Calculations on a Co-for-Hf substitution (Co_Hf) in monoclinic hafnium oxide [P2_1/c, No. 14] (charge +1, spin 1, about C1 symmetry, nucleus: Co with 6 O at 1.83 to 2.06 Å, part of the defect and with the most spin) with hybrid DFT (HSE06) (remark: not checked against measurements; a lower, rearranged state exists; the ground state is unsure) yield a ⁵⁹Co nuclear quadrupole coupling constant of 107 MHz and an asymmetry parameter η of 0.73.
Calculations on [SiO(OH)3]⁻ + C2H6O2 = [SiO(C2H5O2)(OH)2]⁻ + H2O (aqueous) (ligand, in any protonation state: ethylene glycol) with r2SCAN-D4/SMD//B3LYP-D4 with no outer waters (remark: not checked against measurements, and ωB97M-V/SMD's mean absolute error on binding constants is 8.1 log units) yield a log10(Keq) at T = 25 °C of 0.7.
Calculations on rhombohedral InGaZnO4 (R3m) with Hf substituting for 11.1% of the In (1.4×10²¹ dopants per cm³) (gallium and zinc occupying different crystal layers, neutral dopant superlattice, r2SCAN cell parameters of the undoped host, site symmetry m (Cs), SOC excluded) with LAK on r2SCAN geometries (remark: the same calculation in HSE06 missed its lab check; another form is close in energy, and other methods may prefer it) yield a height of the Fermi level above the valence band top of 3.284 eV, an optical band gap widening of 1.316 eV, an optical effective mass of the conduction electrons of 0.481 m_0 and an intraband plasma frequency of 1.98 eV.
Calculations on a single-atom O adsorbate on free-standing puckered GeS monolayer with hybrid DFT (HSE06) yield a preferred charge state when the Fermi level lies at the middle of the band gap of 0.00 e, a stable charge state, max. of 0.00 e and a most negative thermodynamically stable charge of -2 e.
Calculations on a shorted capacitor of polar (Pca21) Hf0.5Zr0.5O2 (001) between Si-ended CoSi2(001) electrodes (10 cation planes thick, ordered alloy, fluorite-type CoSi2 strained to fit the film, abrupt single-domain model, polarization counted from cubic fluorite, planes counted from the interface that the polarization points away from) with r2SCAN+rVV10 (remark: not checked against measurements; the electrode is strained by up to 5.1%) yield a cation ⟨q_Bader⟩ in cation layer 7 of 2.67 e, a cation ⟨q_Bader⟩ in cation layer 8 of 2.67 e, a cation ⟨q_Bader⟩ in cation layer 9 of 2.66 e and a cation ⟨q_Bader⟩ in cation layer 10 of 2.30 e.
Calculations on an O atom (neighbours Ga at 1.84 Å (which has 4 O), In at 2.10 Å (5 O), Zn at 2.13 Å (4 O); 2.56 Å from the defect) at interstitial H (charge 0; as H on metal; nearest metals Zn at 1.9 Å, Zn at 2.5 Å, Ga at 2.5 Å, Zn at 2.7 Å and Ga at 3.0 Å) in amorphous indium gallium zinc oxide with an atomic ratio of In:Ga:Zn = 1:3:2 with LAK on r2SCAN geometries (remark: a learned potential made the glass; the structure isn't a minimum in HSE06; this form is never the stable one in HSE06) yield a ¹⁷O isotropic hyperfine coupling constant of -31.3 MHz, a smallest-magnitude ¹⁷O A-tensor principal component of -19.7 MHz, a principal ¹⁷O HFCC (middle in magnitude) of -19.8 MHz and a ¹⁷O hyperfine principal value (largest in magnitude) of -54.4 MHz.
Calculations on an In atom (bonded to 5 O and 1 H; to 6 O without the defect; 2.20 Å from the defect) at interstitial H (charge -1; as H on metal; nearest metals Zn at 1.7 Å, In at 2.2 Å, In at 2.2 Å, Ga at 2.9 Å and In at 3.3 Å) in amorphous InGaZnO4 of low density (4.75 g/cm³) with HSE06 on r2SCAN geometries (remark: such values missed their lab check, which had only other elements; a learned potential made the glass; usually not the lowest form at this charge; includes a lasting rearrangement of the glass) yield a ¹¹⁵In quadrupolar coupling constant C_Q of -243 MHz.
Calculations on bis(tert-butylimido)bis(dimethylamido)molybdenum adsorbed on a full inhibitor layer of 3-hexyne (bound by hexyne → C6H9* + ½ H2; 2.8 per nm²) on clean TiN(100) surface (10 Pa gas pressure, 1.78 nm² cell) with transition-state theory on rev-vdW-DF2//r2SCAN+rVV10 (remark: not checked against measurements; its electronic state is in doubt; with estimated vibrations) yield a log10 of the fractional coverage of physisorbed or chemisorbed intact molecules in equilibrium with the gas at 250 °C, not counting reactions of -10.8.
With HSE06 ΔSCF on r2SCAN+rVV10 geometries, we obtain for a C atom (bonded to H and 2 C; C-C 1.37 to 1.41 Å) of intact adsorbed pyrrole on dried a-SiO2 slab with a free OH coverage of 1.4 nm⁻² and strained Si exposed at the surface (at a coverage of 0.69/nm²) (remark: its lab check passed, but had no case like this; one small patch, and a learned potential made the glass; the surface is metastable, as it has a lower form) a C 1s binding energy (referenced to the vacuum level of the adsorbate-free surface, calibrated to one measured line) of 291.46 eV.
Calculations on polar orthorhombic (Pca21) HfO2 with Ce on 18.8% of the cation sites (stress-free, one quasi-random Hf26Ce6O64 cell) with r2SCAN+rVV10 yield a theoretical density of 9.740 g/cc and an effective polar-mode frequency of 282 1/cm.
With harmonic transition-state theory on r2SCAN+rVV10//rev-vdW-DF2, we obtain for COH* dissociation into OH* and C* on the Al-terminated Al3Ti(110) surface (remark: the same calculation in rev-vdW-DF2 missed its lab check on barriers; a lower minimum than the products' lies just after the saddle) a log10 of the reverse reaction rate per site in s⁻¹ at unit coverages and 300 °C of -3.0.
With PBEsol on HSE06 geometries, we obtain for a B-for-Ge substitution (B_Ge) in α-quartz germanium dioxide (charge +1, spin 1, about C1 symmetry, nucleus: O with 1 B at 1.48 Å and 1 Ge at 1.83 Å, 2.4 Å from the atom with the most spin) (remark: a lower, rearranged state exists) a ¹⁷O isotropic hyperfine coupling constant of -6.28 MHz, an A_dip(¹⁷O) (A∥ = A_iso + 2A_dip) of -33.5 MHz, a CQ(¹⁷O) of 6.70 MHz and a spin density integrated over the atom's Voronoi cell of 0.450 electrons.
With DFT (r2SCAN), we obtain for RuSi [Pm-3m] (in tension along [111], other stresses relaxed) an initial modulus of elasticity of 207 GPa.
With DFT (r2SCAN), we obtain for an O atom (bonded to 2 In, 1 Ga and 1 Zn; 3.84 Å from the defect) at interstitial H (charge -1; as H on metal; nearest metals Zn at 1.6 Å, Ga at 1.8 Å, In at 3.1 Å, Ga at 3.2 Å and Ga at 3.2 Å) in amorphous indium gallium zinc oxide with an atomic ratio of In:Ga:Zn = 1:2:1 (remark: not checked against measurements; a learned potential made the glass; usually not the lowest form at this charge; without the cell's charged background, about 0.2 eV higher per unit of positive charge; with the core hole its sign may differ) an initial-state O 1s core-level binding energy shift relative to the O average in the defect-free film of 0.17 eV and an initial-state contribution to the O 1s binding energy shift, referenced to the same atom with no defect present of 0.03 eV.
Calculations on gaseous Rh(iPr-amd)(CO)2 (name: dicarbonyl(N,N'-diisopropylacetamidinato)rhodium) with ωB97X-D3(BJ) yield a Hirshfeld charge on Rh of 0.22 e, a Hirshfeld charge on the N,N'-diisopropylacetamidinato ligand of -0.12 e and a Hirshfeld charge q(CO) of each carbonyl ligand of -0.05 e.
With RPBE//rev-vdW-DF2, we obtain for adsorbed H2O + adsorbed Cl → adsorbed HCl + adsorbed OH on Si-terminated C54-TiSi2(111) (remark: not checked against measurements) a ΔE of reaction with adsorbates at infinite separation of 0.21 eV.